DFT results

| Formula | Symmetry | Case | Theory | Remark | Result |
|---|---|---|---|---|---|
| LaEuBr4 | C2/c | - | r2SCAN+rVV10 | - | La 5d PDOS at EF (states/eV/La atom) 0.41; La 4f PDOS at EF (states/eV/La atom) 0.25; Eu 5d PDOS at EF (states/eV/Eu atom) 0.045; Eu 4f PDOS at EF (states/eV/Eu atom) 0.002; Br 4p PDOS at EF (states/eV/Br atom) 0.005 |
| BiScV2O8 | P-3m1 | - | DFT-r2SCAN | - | number of electrons in occupied 3d states per V atom 2.9; mean energy of the filled vanadium 3d states measured from the valence band edge -3.27 eV; number of electrons in occupied 2p states per O atom 4.8; mean energy of the filled oxygen 2p states measured from the valence band edge -2.35 eV |
| AgGa8Al2 | P4/mmm | - | DFT-r2SCAN | - | ΔHf 0.1 eV/atom |
| LaAgZnAl2 | I-4m2 | - | DFT-r2SCAN | - | V/N 21 Å³/atom |
| MnAl5 | P-62m | - | DFT-r2SCAN | - | bulk modulus B0 78 GPa |
| C16H16CoN2O4 | P-1 | - | r2SCAN+rVV10 | - | K/G 2.25; speed of longitudinal sound waves 4.56 km/s; transverse sound velocity 2.41 km/s; average speed of sound 2.69 km/s; Debye temperature TD 386 K; minimum phonon thermal conductivity 1.2 W/m·K |
| Cu3Co3Te2O16 | P1 | - | r2SCAN+U | - | ΔHf -0.8 eV/atom |
| Cu10Hg3Zn2Sn5S20 | C2 | - | DFT-HSE06 | - | calculated band gap Eg 0.9 eV |
| La5In4Ge | P4/mmm | - | DFT-r2SCAN | - | number of electrons in occupied 5p states per In atom 1.9; centroid of the occupied In 5p PDOS (EF = 0) -1.50 eV; number of electrons in occupied 4s states per Ge atom 1.4; centroid of the occupied Ge 4s PDOS (EF = 0) -7.93 eV; number of electrons in occupied 4p states per Ge atom 2.8; centroid of the occupied Ge 4p PDOS (EF = 0) -1.73 eV |
| CaInSb | Cmcm | - | r2SCAN+rVV10 | - | volume-normalised absorption cross-section of a small spherical particle in water over 400–700 nm 6.9 μm²/μm³; volume-normalised absorption cross-section of a small spherical particle in water over 700–1350 nm 1.7 μm²/μm³ |
| Tl2Hg2PdBr8 | C2/m | - | r2SCAN+rVV10 | - | ΔHf -0.7 eV/atom |
| Y5Os4Ge10 | P4/mbm | - | DFT-r2SCAN | - | ΔHf -0.6 eV/atom |
| Eu3N2Cl | P63/mmc | - | DFT-r2SCAN | - | total magnetic moment per atom 3.3 Bohr magnetons per atom |
| Sc2Mg2Au3Zn | P-4m2 | - | DFT-r2SCAN | - | ΔHf -0.7 eV/atom |
| Ti5Si3N | P63/mcm | - | DFT-r2SCAN | - | Im ε_inter at ħω = 3 eV 15; Im ε_inter at ħω = 5 eV 9.3 |
| NaNbOBr4 | C2 | - | r2SCAN+rVV10 shifted to the HSE06 gap | - | nb(589 nm) 2.12; principal refractive index at 589 nm (axis close to the bc-plane normal) 2.46; n (λ = 589 nm, E at 7° to c) 2.58 |
| Mg2Sb | I4/mmm | - | DFT-r2SCAN | - | reflectance at 450 nm 51 %; reflectance at 550 nm 46 %; reflectance at 633 nm 54 %; reflectance at 650 nm 55 % |
| K3GdTe2O9 | P63/mmc | 155Gd nuclear gamma resonance (NGR) spectrum | DFT-r2SCAN | - | Gd Mössbauer isomer shift with respect to a source in SmPd3 0.55 mm/s; eQV_zz(Gd) 0.66 mm/s; principal component of the electric field gradient at the gadolinium site 1.49 ×10²¹ V/m²; asymmetry parameter of the electric field gradient at Gd 0.00 |
| cubic Laves phase ThMg2 | - | - | DFT-r2SCAN | - | real dielectric function ε1(633 nm) -19; dielectric loss factor ε″ at 633 nm wavelength 32 |
| MoFeAl | I4mm | - | DFT-r2SCAN | - | Fe–Al nearest-neighbor distance 2.52 Å; Mo–Fe nearest-neighbor distance 2.55 Å |
| CaY2Au | Cmcm | - | DFT-r2SCAN | metallic, and in good metals electrons carry most of the heat | K/G 3.00; speed of longitudinal sound waves 3.21 km/s; transverse sound velocity 1.54 km/s; average speed of sound 1.73 km/s; Debye temperature TD 166 K; minimum phonon thermal conductivity 0.36 W/m·K |
| Hg2SnBr6 | P-1 | - | r2SCAN + SOC | - | valence-band spin splitting Δv 0.00 meV; coefficient α of the SOC-induced valence-band spin splitting 0.00 eV Å; spin-orbit-induced spin splitting in the conduction band 0.00 meV; SOC-induced spin-splitting parameter α (conduction band) 0.00 eV Å |
| VCu2 | P6/mmm | - | r2SCAN + SOC | - | MAE/V 0.080 MJ/m³; MAE 0.018 meV per magnetic atom |
| Mg(ClO4)2 | P21/c | - | DFT-r2SCAN | - | absolute value of eQV_zz/h at the chlorine nucleus 4.84 MHz; maximum chlorine nuclear quadrupole resonance (NQR) frequency 2.53 MHz |